Within transition-state theory on r2SCAN-D4//PBE0-D3(BJ), the gas-phase reaction BH2(OiPr) → BH2(OH) + propene (remark: not checked against measurements) is found to have a lg(k∞/s⁻¹) at T = 200 °C of -10.7, a lg(k∞/s⁻¹) at T = 300 °C of -6.3 and a lg(k∞/s⁻¹) at T = 400 °C of -3.2.
Ga migration by the interstitial mechanism in MgO (space group Fm-3m) (path: the lowest for long-range travel, charge +1) was studied in HSE (remark: not checked against measurements), where its migration barrier E$_{m}$ equals 1.32 eV.
Within scalar-relativistic CCSD(T), the Ga + Re system (two neutral atoms in free space) (lowest electronic state found, head-on collision, by centre-of-mass energy) (remark: not checked against measurements; lacks spin-orbit coupling, which matters here) is found to have a classical turning point at 1 eV of 1.968 Å, a classical turning point at 3 eV of 1.838 Å, a classical turning point at 10 eV of 1.631 Å and a classical turning point at 100 eV of 1.123 Å.
Within r2SCAN ΔSCF, the (Bi$_{\mathrm{Si}}$–Al$_{\mathrm{Si}}$) defect complex in diamond cubic Si (charge 0, atom: Al with 3 Si at 2.39 Å and 1 Bi at 2.66 Å, part of the defect) (remark: such values missed their lab check, which had only other elements; one k-point can split like atoms by about 0.3 eV) is found to have an Al 2p XPS chemical shift vs. Al on the Si site (q = -1) of 0.69 eV, an initial-state term of ΔE$_{B}$(Al 2p) (reference: Al on the Si site, defect charge -1) of 0.71 eV and an Al 2p XPS shift due to final-state effects (referenced to aluminum substituting for silicon in the -1 charge state) of -0.02 eV.